{"formula": "AlNb2C MAX phase", "xc": "r2SCAN", "phonon-limited resistivity at 300 K along the best direction in r2SCAN, with any correction for spin-orbit coupling [μΩ cm]": 11.89}
{"formula": "Cd7Ag", "sg": "P-6m2", "case": "spin-orbit: if heavy", "xc": "r2SCAN", "phonon-limited resistivity at 300 K along the best direction in r2SCAN, with any correction for spin-orbit coupling [μΩ cm]": 7.34, "ratio of the highest to the lowest resistivity by direction in r2SCAN, with any correction for spin-orbit coupling": 1.34, "phonon-limited resistivity at 77 K by Ziman's formula in r2SCAN, with any correction for spin-orbit coupling [μΩ cm]": 1.83, "rise of the phonon-limited resistivity with temperature at 300 K in r2SCAN, with any correction for spin-orbit coupling [% per K]": 0.339, "Drude lifetime of the electrons at 300 K in r2SCAN, with any correction for spin-orbit coupling [fs]": 10.5, "plasma energy in r2SCAN, with any correction for spin-orbit coupling [eV]": 7.64}
{"formula": "CaPdGa", "sg": "Pnma", "case": "spin-orbit: if heavy", "xc": "r2SCAN", "phonon-limited resistivity at 300 K along the best direction in r2SCAN, with any correction for spin-orbit coupling [μΩ cm]": 22.28, "ratio of the highest to the lowest resistivity by direction in r2SCAN, with any correction for spin-orbit coupling": 1.76, "phonon-limited resistivity at 77 K by Ziman's formula in r2SCAN, with any correction for spin-orbit coupling [μΩ cm]": 5.96, "rise of the phonon-limited resistivity with temperature at 300 K in r2SCAN, with any correction for spin-orbit coupling [% per K]": 0.348, "Drude lifetime of the electrons at 300 K in r2SCAN, with any correction for spin-orbit coupling [fs]": 9.4, "plasma energy in r2SCAN [eV]": 4.14}
{"formula": "ZrMg2", "sg": "C2/m", "xc": "r2SCAN", "phonon-limited resistivity at 300 K along the best direction in r2SCAN, with any correction for spin-orbit coupling [μΩ cm]": 33.22}
{"formula": "A15 Mo3Al", "sg": "Pm-3n", "xc": "r2SCAN", "phonon-limited resistivity at 300 K along the best direction in r2SCAN, with any correction for spin-orbit coupling [μΩ cm]": 21.40}
{"formula": "Zr3N", "sg": "R-3c", "xc": "r2SCAN", "phonon-limited resistivity at 300 K along the best direction in r2SCAN, with any correction for spin-orbit coupling [μΩ cm]": 48.04}
{"formula": "Ti6Si2B", "sg": "P-62m", "xc": "r2SCAN", "phonon-limited resistivity at 300 K along the best direction in r2SCAN, with any correction for spin-orbit coupling [μΩ cm]": 13.04}
{"formula": "cubic zirconium carbide", "xc": "r2SCAN", "phonon-limited resistivity at 300 K along the best direction in r2SCAN, with any correction for spin-orbit coupling [μΩ cm]": 18.22}
{"formula": "Mn5Si3-type Zr5Si3", "sg": "P6_3/mcm", "xc": "r2SCAN", "phonon-limited resistivity at 300 K along the best direction in r2SCAN, with any correction for spin-orbit coupling [μΩ cm]": 25.48}
{"formula": "molybdenum triboride", "sg": "R-3m", "xc": "r2SCAN", "phonon-limited resistivity at 300 K along the best direction in r2SCAN, with any correction for spin-orbit coupling [μΩ cm]": 19.31}
{"formula": "Y2BC2", "sg": "I4/mmm", "xc": "r2SCAN", "phonon-limited resistivity at 300 K along the best direction in r2SCAN, with any correction for spin-orbit coupling [μΩ cm]": 16.60}
{"formula": "Y4N3", "sg": "R-3m", "xc": "r2SCAN", "phonon-limited resistivity at 300 K along the best direction in r2SCAN, with any correction for spin-orbit coupling [μΩ cm]": 21.46}
{"formula": "TiSc2N3", "sg": "P-3m1", "case": "spin-orbit: if heavy", "xc": "r2SCAN", "phonon-limited resistivity at 300 K along the best direction in r2SCAN, with any correction for spin-orbit coupling [μΩ cm]": 18.60, "ratio of the highest to the lowest resistivity by direction in r2SCAN, with any correction for spin-orbit coupling": 2.17, "phonon-limited resistivity at 77 K by Ziman's formula in r2SCAN, with any correction for spin-orbit coupling [μΩ cm]": 1.27, "rise of the phonon-limited resistivity with temperature at 300 K in r2SCAN, with any correction for spin-orbit coupling [% per K]": 0.477, "Drude lifetime of the electrons at 300 K in r2SCAN, with any correction for spin-orbit coupling [fs]": 11.2, "plasma energy in r2SCAN, with any correction for spin-orbit coupling [eV]": 4.39}
{"formula": "zirconium monogermanide", "sg": "Cmcm", "case": "spin-orbit: if heavy", "xc": "r2SCAN", "phonon-limited resistivity at 300 K along the best direction in r2SCAN, with any correction for spin-orbit coupling [μΩ cm]": 23.00, "ratio of the highest to the lowest resistivity by direction in r2SCAN, with any correction for spin-orbit coupling": 1.20, "phonon-limited resistivity at 77 K by Ziman's formula in r2SCAN, with any correction for spin-orbit coupling [μΩ cm]": 3.62, "rise of the phonon-limited resistivity with temperature at 300 K in r2SCAN, with any correction for spin-orbit coupling [% per K]": 0.368, "Drude lifetime of the electrons at 300 K [fs]": 16.7, "plasma energy in r2SCAN [eV]": 3.36}
{"formula": "Pd4S", "sg": "P-421c", "xc": "r2SCAN", "phonon-limited resistivity at 300 K along the best direction in r2SCAN, with any correction for spin-orbit coupling [μΩ cm]": 50.17}
{"formula": "VNb2C2", "sg": "R-3m", "case": "spin-orbit: if heavy", "xc": "r2SCAN", "phonon-limited resistivity at 300 K along the best direction in r2SCAN, with any correction for spin-orbit coupling [μΩ cm]": 15.79, "ratio of the highest to the lowest resistivity by direction in r2SCAN, with any correction for spin-orbit coupling": 1.24, "phonon-limited resistivity at 77 K by Ziman's formula in r2SCAN, with any correction for spin-orbit coupling [μΩ cm]": 1.51, "rise of the phonon-limited resistivity with temperature at 300 K in r2SCAN, with any correction for spin-orbit coupling [% per K]": 0.446, "Drude lifetime of the electrons at 300 K in r2SCAN, with any correction for spin-orbit coupling [fs]": 11.5, "plasma energy in r2SCAN, with any correction for spin-orbit coupling [eV]": 4.86}
{"formula": "MoNb2Ti3", "sg": "P2_1/m", "xc": "r2SCAN", "phonon-limited resistivity at 300 K along the best direction in r2SCAN, with any correction for spin-orbit coupling [μΩ cm]": 52.66}
{"formula": "NiY5S4", "sg": "C2/m", "xc": "r2SCAN", "phonon-limited resistivity at 300 K along the best direction in r2SCAN, with any correction for spin-orbit coupling [μΩ cm]": 64.80}
{"formula": "antiperovskite InPr3N", "xc": "r2SCAN", "phonon-limited resistivity at 300 K along the best direction in r2SCAN, with any correction for spin-orbit coupling [μΩ cm]": 32.98}
{"formula": "hcp Ag", "sg": "P63/mmc", "xc": "r2SCAN", "phonon-limited resistivity at 300 K along the best direction in r2SCAN, with any correction for spin-orbit coupling [μΩ cm]": 1.94}
{"formula": "V2B", "sg": "I4/m", "xc": "r2SCAN", "phonon-limited resistivity at 300 K along the best direction in r2SCAN, with any correction for spin-orbit coupling [μΩ cm]": 16.61}
{"formula": "Y3P2Se", "sg": "C2/m", "case": "spin-orbit: if heavy", "xc": "r2SCAN", "phonon-limited resistivity at 300 K along the best direction in r2SCAN, with any correction for spin-orbit coupling [μΩ cm]": 15.26, "ratio of the highest to the lowest resistivity by direction in r2SCAN, with any correction for spin-orbit coupling": 1.07, "phonon-limited resistivity at 77 K by Ziman's formula in r2SCAN, with any correction for spin-orbit coupling [μΩ cm]": 1.94, "rise of the phonon-limited resistivity with temperature at 300 K [% per K]": 0.379, "Drude lifetime of the electrons at 300 K in r2SCAN, with any correction for spin-orbit coupling [fs]": 16.8, "plasma energy in r2SCAN, with any correction for spin-orbit coupling [eV]": 4.32}
{"formula": "Zr3ON", "sg": "C2/m", "case": "spin-orbit: if heavy", "xc": "r2SCAN", "phonon-limited resistivity at 300 K along the best direction in r2SCAN, with any correction for spin-orbit coupling [μΩ cm]": 38.72, "ratio of the highest to the lowest resistivity by direction in r2SCAN, with any correction for spin-orbit coupling": 2.74, "phonon-limited resistivity at 77 K by Ziman's formula in r2SCAN, with any correction for spin-orbit coupling [μΩ cm]": 8.92, "rise of the phonon-limited resistivity with temperature at 300 K in r2SCAN, with any correction for spin-orbit coupling [% per K]": 0.386, "Drude lifetime of the electrons at 300 K [fs]": 6.6, "plasma energy in r2SCAN [eV]": 3.41}
{"formula": "Sc5GeS5", "sg": "C2/m", "xc": "r2SCAN", "phonon-limited resistivity at 300 K along the best direction in r2SCAN, with any correction for spin-orbit coupling [μΩ cm]": 23.54}
{"formula": "NiBaGe", "sg": "Pnma", "xc": "r2SCAN", "phonon-limited resistivity at 300 K along the best direction in r2SCAN, with any correction for spin-orbit coupling [μΩ cm]": 78.58}
{"formula": "Ti3ZnB4", "sg": "Pmmm", "xc": "r2SCAN", "phonon-limited resistivity at 300 K along the best direction in r2SCAN, with any correction for spin-orbit coupling [μΩ cm]": 12.41}
{"formula": "Zr2Mo2C3", "sg": "R-3m", "case": "spin-orbit: if heavy", "xc": "r2SCAN", "phonon-limited resistivity at 300 K along the best direction in r2SCAN, with any correction for spin-orbit coupling [μΩ cm]": 30.47, "ratio of the highest to the lowest resistivity by direction in r2SCAN, with any correction for spin-orbit coupling": 1.06, "phonon-limited resistivity at 77 K by Ziman's formula in r2SCAN, with any correction for spin-orbit coupling [μΩ cm]": 3.63, "rise of the phonon-limited resistivity with temperature at 300 K in r2SCAN, with any correction for spin-orbit coupling [% per K]": 0.425, "Drude lifetime of the electrons at 300 K in r2SCAN, with any correction for spin-orbit coupling [fs]": 6.4, "plasma energy in r2SCAN, with any correction for spin-orbit coupling [eV]": 4.98}
{"formula": "Cd3Sr4Si5", "sg": "P-6m2", "xc": "r2SCAN", "phonon-limited resistivity at 300 K along the best direction in r2SCAN, with any correction for spin-orbit coupling [μΩ cm]": 34.06}
{"formula": "Y2Ni2In", "sg": "P4/mbm", "xc": "r2SCAN", "phonon-limited resistivity at 300 K along the best direction in r2SCAN, with any correction for spin-orbit coupling [μΩ cm]": 25.94}
{"formula": "NbTi2C3", "sg": "Immm", "case": "spin-orbit: if heavy", "xc": "r2SCAN", "phonon-limited resistivity at 300 K along the best direction in r2SCAN, with any correction for spin-orbit coupling [μΩ cm]": 16.65, "ratio of the highest to the lowest resistivity by direction in r2SCAN, with any correction for spin-orbit coupling": 1.25, "phonon-limited resistivity at 77 K by Ziman's formula in r2SCAN, with any correction for spin-orbit coupling [μΩ cm]": 1.10, "rise of the phonon-limited resistivity with temperature at 300 K in r2SCAN, with any correction for spin-orbit coupling [% per K]": 0.490, "Drude lifetime of the electrons at 300 K in r2SCAN, with any correction for spin-orbit coupling [fs]": 9.4, "plasma energy in r2SCAN, with any correction for spin-orbit coupling [eV]": 5.41}
{"formula": "AlLa3Br3", "sg": "Pm-3m", "xc": "r2SCAN", "phonon-limited resistivity at 300 K along the best direction in r2SCAN, with any correction for spin-orbit coupling [μΩ cm]": 31.46}
{"formula": "Al2Sr2Si3", "sg": "C2/m", "xc": "r2SCAN", "phonon-limited resistivity at 300 K along the best direction in r2SCAN, with any correction for spin-orbit coupling [μΩ cm]": 60.54}